Simulation summary

With ωB97M-V//ωB97X-D3(BJ), we obtain for loss of neutral CF3 from Si(CF3)2⁻ to form Si(CF3)⁻ in the gas phase (remark: not checked against measurements) a dissociation energy at 0 K of 3.60 eV.